Computed values

| Crystal | Symmetry | System | Theory | Lowest optical phonon at the zone centre (negative if imaginary) [cm⁻¹] |
|---|---|---|---|---|
| BaSrPtBr | P21/m | at the lattice parameters of BaSrPtI | r2SCAN | 30.83 |